First-principles data

Formula & Symmetry & System & Method & Result \\
\hline
Ta2NbV3N6 & P-6 & +1% biaxial strain in the (0001) plane & MACE-MPA-0 (machine-learned potential) & E_strain 3.191 meV per atom; average in-plane normal stress (+ tensile, − compressive) 4.752 GPa \\
Fe8PtNi3 & P-3m1, trigonal & -0.75% uniaxial strain along [0001] & MACE-MPA-0 (machine-learned potential) & E_strain 0.460 meV per atom; uniaxial stress (+ tensile, − compressive) -1.625 GPa \\
Ga2InN3 & R3, rhombohedral & +0.8% uniaxial strain along [0001] & GFN1-xTB (tight binding) & E_strain 0.422 meV per atom; uniaxial stress (+ tensile, − compressive) 1.178 GPa \\
BaSrTi2O6 & Imm2 & +1.5% biaxial strain in the (001) plane, other dimensions held & PBEsol & E_strain 6.451 meV per atom; average in-plane normal stress (+ tensile, − compressive) 5.457 GPa \\
CoNiAl2 & Cmcm, orthorhombic & +1% biaxial strain in the (001) plane & MACE-MPA-0 (machine-learned potential) & E_strain 2.514 meV per atom; average in-plane normal stress (+ tensile, − compressive) 3.314 GPa \\
cubic KNbO3 & - & -2% biaxial strain in the (001) plane & MACE-MPA-0 (machine-learned potential) & E_strain 13.53 meV per atom; average in-plane normal stress (+ tensile, − compressive) -8.532 GPa \\
ZrTi2PdSi4 & Pm & -1.5% uniaxial strain along [010] & PBEsol & E_strain 1.617 meV per atom; uniaxial stress (+ tensile, − compressive) -2.154 GPa \\
TaMoIn6 & P4/mmm, tetragonal & +1.5% biaxial strain in the (100) plane & SevenNet-l3i5 (machine-learned potential) & E_strain 0.862 meV per atom; average in-plane normal stress (+ tensile, − compressive) 0.359 GPa \\